We ran r²SCAN+rVV10 with HSE06 band edges on a Pb(100) contact to SnS monolayer (remark: this method failed a lab check: a barrier's change between two contacts, against spectra) and found that its barrier height ΦBn is 0.844 eV and its barrier height ΦBp is 1.294 eV.
When HoMg(100) [Pm-3m] on top of Y3Al5O12(100) [Ia-3d] is calculated with r²SCAN+rVV10 with HSE06 band edges (remark: this method failed a lab check: a barrier's change between two metals on one substrate; 4f levels left out), the barrier height ΦBn is 1.03 eV and the barrier height ΦBp is 5.22 eV.
We ran r²SCAN with HSE06 band edges on LaSn3 on top of Si(100) (remark: this method failed its lab check) and found that its barrier height ΦBn is 0.24 eV and its barrier height ΦBp is 0.88 eV.
We ran r²SCAN+rVV10 with HSE06 band edges on P42/mnm RuO2(110) on Fm-3m Rb2PbCl6(100) (remark: this method failed a lab check: a barrier's change between two metals on one substrate) and found that its barrier height ΦBn is 0.20 eV and its barrier height ΦBp is 2.08 eV.